Calculated properties

When Au1 Cs2 F6 K1 [P4/mmm, tetragonal] is calculated with r2SCAN+rVV10, the E_f is -2.4 eV/atom.
When Lu2W3O12 [P-4] is calculated with DFT (PBE), the E_f is -2.6 eV/atom.
We ran DFT (PBE) on Fe3 Ir2 Y1 [P6/mmm, hexagonal] and found that its E_f is -0.2 eV/atom.
We ran DFT (r2SCAN) on Al1 F4 Tl1 [P2/c, monoclinic] and found that its E_f is -3.2 eV/atom.